With r2SCAN+U, harmonic, we obtain for barium cuprate in P42/mmc a r2SCAN+U frequency of the lowest zone-center optical mode (imaginary reported as negative) of 90 1/cm, a max. phonon frequency at q = 0 (r2SCAN+U, without NAC) of 505 1/cm, a r2SCAN+U frequency of the lowest cell-doubling zone-boundary phonon (imaginary modes listed as negative) of 50 1/cm, a largest imaginary phonon frequency (r2SCAN+U, reported as negative, 0 if none) of 0 1/cm, a highest lattice vibrational frequency from r2SCAN with a Hubbard U correction of 549 1/cm and a ⟨ω_ph⟩ (r2SCAN+U) of 249 1/cm.
Calculations on MnHfO3 in R3c with harmonic phonons (r2SCAN+U, with PBEsol+U's Born charges) yield a r2SCAN+U frequency of the lowest zone-center optical mode (imaginary reported as negative) of 125 1/cm, a max. phonon frequency at q = 0 (r2SCAN+U, without NAC) of 759 1/cm, a r2SCAN+U frequency of the lowest cell-doubling zone-boundary phonon (imaginary modes listed as negative) of 79 1/cm, a largest imaginary phonon frequency (r2SCAN+U, reported as negative, 0 if none) of 0 1/cm, a highest lattice vibrational frequency from r2SCAN with a Hubbard U correction of 759 1/cm and a ⟨ω_ph⟩ (r2SCAN+U) of 322 1/cm.
Calculations on CaCdCo6F16 in I422 with harmonic phonons (r2SCAN+U, with PBEsol+U's Born charges) yield a r2SCAN+U frequency of the lowest zone-center optical mode (imaginary reported as negative) of -47 1/cm, a max. phonon frequency at q = 0 (r2SCAN+U, without NAC) of 462 1/cm, a r2SCAN+U frequency of the lowest cell-doubling zone-boundary phonon (imaginary modes listed as negative) of -78 1/cm, a largest imaginary phonon frequency (r2SCAN+U, reported as negative, 0 if none) of -78 1/cm and a highest lattice vibrational frequency from r2SCAN with a Hubbard U correction of 489 1/cm.
Calculations on Mg3MnO4 in Pm-3m with harmonic phonons (r2SCAN+U, with PBEsol+U's Born charges) yield a r2SCAN+U frequency of the lowest zone-center optical mode (imaginary reported as negative) of 213 1/cm, a max. phonon frequency at q = 0 (r2SCAN+U, without NAC) of 519 1/cm, a r2SCAN+U frequency of the lowest cell-doubling zone-boundary phonon (imaginary modes listed as negative) of 157 1/cm, a largest imaginary phonon frequency (r2SCAN+U, reported as negative, 0 if none) of 0 1/cm, a highest lattice vibrational frequency from r2SCAN with a Hubbard U correction of 648 1/cm and a ⟨ω_ph⟩ (r2SCAN+U) of 355 1/cm.
Calculations on tungsten trioxide in Pnma with r2SCAN+U+rVV10, harmonic yield a r2SCAN+U frequency of the lowest zone-center optical mode (imaginary reported as negative) of 40 1/cm, a max. phonon frequency at q = 0 (r2SCAN+U, without NAC) of 1073 1/cm, a r2SCAN+U frequency of the lowest cell-doubling zone-boundary phonon (imaginary modes listed as negative) of 26 1/cm, a largest imaginary phonon frequency (r2SCAN+U, reported as negative, 0 if none) of 0 1/cm, a highest lattice vibrational frequency from r2SCAN with a Hubbard U correction of 1075 1/cm and a ⟨ω_ph⟩ (r2SCAN+U) of 405 1/cm.
With harmonic phonons (r2SCAN+U, with PBEsol+U's Born charges), we obtain for lead nickelate in R3c a r2SCAN+U frequency of the lowest zone-center optical mode (imaginary reported as negative) of 122 1/cm, a max. phonon frequency at q = 0 (r2SCAN+U, without NAC) of 567 1/cm, a r2SCAN+U frequency of the lowest cell-doubling zone-boundary phonon (imaginary modes listed as negative) of 74 1/cm, a largest imaginary phonon frequency (r2SCAN+U, reported as negative, 0 if none) of 0 1/cm, a highest lattice vibrational frequency from r2SCAN with a Hubbard U correction of 577 1/cm and a ⟨ω_ph⟩ (r2SCAN+U) of 318 1/cm.